r2SCAN+D3(BJ) predicts that Rb₄SeTe (space group R3̄m) has an enthalpy of formation of -1.2 eV per atom.